First-principles data

Within r2SCAN+rVV10, the reaction Si-H* + ZrCl4 → Si-Cl* + ZrHCl3 (ligand's swap with surface hydrogen) on H/Si(100)-(2×1) with one H at each end of every dimer (A_cell = 1.18 nm²) is found to have a change in the cell's outward dipole (at the transition state, from the surface before the step) of -0.38 e Å, a Hirshfeld charge of the reacting Si atom (at the transition state) of 0.08 e, a Hirshfeld charge of the reacting H atom (at the transition state) of -0.17 e, a Hirshfeld charge of the reacting Zr atom (at the transition state) of 0.81 e, a Hirshfeld charge of the reacting Cl atom (at the transition state) of -0.06 e and a change in the cell's outward dipole (after the step, with any gaseous product gone, from the surface before the step) of -0.13 e Å.

Within r²SCAN, an In atom (bonded to 6 O; 3.72 Å from the defect) at interstitial H (charge +1; as a hydroxyl; nearest metals Zn at 2.3 Å, In at 2.6 Å, In at 2.8 Å, In at 2.9 Å and Zn at 3.2 Å) in amorphous In-Zn oxide (In:Zn = 1:2) (remark: not checked against measurements; a learned potential made the glass; without the cell's charged background, about 0.2 eV higher per unit of positive charge; with the core hole its sign may differ) is found to have an initial-state In 1s binding-energy shift (relative to its element's mean in the defect-free film) of -0.06 eV and an initial-state In 1s binding-energy shift (relative to the same atom without the defect) of -0.01 eV.

Within transition-state theory on HSE06-D3(BJ)//r2SCAN+rVV10 with a CCSD(T) cluster correction, the etch step (*O)SiF3 + H2O(g) → *OH + SiF3(OH)(g) (H2O breaking the last Si-O back bond; once the site has reacted with 2 HF) on α-cristobalite SiO2(101) with a surface fluorine density of 4.9 nm⁻² (A_cell = 1.63 nm²) (remark: r2SCAN+rVV10 missed its lab check on barriers) is found to have a log10 of the rate of crossing the barrier in s⁻¹ (from the gas at 1 Torr, per free site, 25 °C) of -15.1, a log10 of the rate of crossing the barrier in s⁻¹ (from the gas at 1 Torr, per free site, 250 °C) of -7.9, a log10 of the rate of crossing the barrier in s⁻¹ (from the gas at 1 Torr, per free site, 600 °C) of -3.9, a log10 of the rate constant of crossing the barrier in s⁻¹ (from the adsorbed state, 25 °C) of -12.1, a log10 of the rate constant of crossing the barrier in s⁻¹ (from the adsorbed state, 250 °C) of -1.8 and a log10 of the rate constant of crossing the barrier in s⁻¹ (from the adsorbed state, 600 °C) of 3.7.

Within ωB97M-V//ωB97X-D3(BJ), the gas-phase dissociation SnCl4(thf)⁺ (in loosely held pieces) → SnCl3(thf) + Cl⁺ (thf: tetrahydrofuran) (remark: not checked against measurements) is found to have a dissociation energy at 0 K of 7.00 eV.

a free-standing (010) film of 6 cation layers cut from polar orthorhombic (Pca21) Hf0.5Zr0.5O2 (polar axis c, Hf and Zr in alternate planes, with 1 H2O taken up on each face per 27 Å² cell) was studied in r2SCAN+rVV10 (remark: not checked against measurements), where its change from the bulk in the spacing between cation layers 1 and 2 (counted from the surface, mean of both faces) equals -1.7 %, its change from the bulk in the spacing between cation layers 2 and 3 (counted from the surface, mean of both faces) equals 0.1 % and its change from the bulk in the spacing between cation layers 3 and 4 (counted from the surface, mean of both faces) equals -0.7 %.

O_i in an amorphous-SiO2 stack bounded by W(110) electrodes, with 1.8 more O atoms per nm² (in the electrode, 3.6 Å from interface 1, 8.8×10¹³ cm⁻²) was studied in PBEsol (remark: one site in one model), where its Bader charge of the O atom equals -1.28 e.

SiF4/Mo(110) was studied in rev-vdW-DF2, where its longest F-Si bond length within the adsorbate equals 1.58 Å.

Within rev-vdW-DF2, C2H2(ads) on CHC-precovered Rh(111) with a CHC areal density of 3.0 × 10^14 cm⁻² (slab cell with a surface area of 1.01 nm²) is found to have a shortest bond from adsorbate C to surface Rh of 2.00 Å, a C-H bond length within the adsorbate of 1.10 Å and a C-C bond length within the adsorbate of 1.39 Å.

Within HSE06-D3(BJ)//r2SCAN+rVV10, the reaction Al* + 3 F* + C2H6(g) → Al vacancy + AlF2(C2H5)(g) + HF(g) at a top Al atom (originally bonded to 2 O and 2 F) on amorphous Al2O3 (7.2 F nm⁻²) (1.11 nm² slab cell) (remark: r2SCAN+rVV10 missed its lab check on which materials etch; one patch of a glass that a learned potential made; the surface is metastable, as it has a lower form) is found to have an overall reaction energy per atom removed of 4.94 eV.

Within r2SCAN-D4/SMD//B3LYP-D4, the reaction of H3PO4(aq) with the low-k SiOCH model cluster Si(OSiH3)2(CH3)-OSiH3 that cleaves the Si–O bond (3 additional explicit H₂O, etchant at 1 mol L⁻¹, associative reaction path) (remark: this method missed its lab check; the change with temperature is unreliable) is found to have a log10 of the Eyring rate per bond in s⁻¹ (80 °C, 1 mol/L of etchant) of -1.5 and a log10 of the Eyring rate per bond in s⁻¹ (160 °C, 1 mol/L of etchant) of -1.0.

Within PBE0-D3(BJ)//ωB97X-D3(BJ), the ionizing electron–SeH(CF3) collision producing SeH + CF3⁺ + 2e in the gas phase (remark: not checked against measurements) is found to have a thermochemical threshold energy at 0 K of 11.72 eV.

Ga-doped Si3Ge (P-4m2, 2.08% of Si sites substituted, 7.5×10²⁰ cm⁻³) (ordered alloy, periodic array of neutral dopants, site beside 2 Si and 2 Ge, at the undoped r2SCAN lattice, site symmetry mm2, no spin-orbit coupling) was studied in r²SCAN (remark: not checked against measurements; another form is close in energy, and other methods may prefer it), where its energy of the conduction valley at 0.33 of the way from Γ to Z relative to the band edge (undoped host) equals 0.189 eV and its change on doping in the energy of the conduction valley at 0.33 of the way from Γ to Z relative to the band edge equals 0.000 eV.